Simulation summary

tetragonal ZrNb$_8$ (I4/mmm) was studied in r2SCAN with the coupling to phonons, where its linear specific heat coefficient at the r2SCAN level equals 84.59 mJ/(mol K²).

Within r2SCAN+rVV10, monoclinic MgCd$_2$PI$_3$ (Pm) is found to have an incompressibility of 22 GPa.

Within r²SCAN, the monoclinic HfNb$_2$O$_7$ (10$\bar{1}$) surface (C2/c) is found to have a surface energy γ of 0.96 J m⁻².

Within r²SCAN, As2 La4 Nd1 O6 P2 Ru4 (I4mm, tetragonal) is found to have a volume per atom of 17.7 Å3/atom.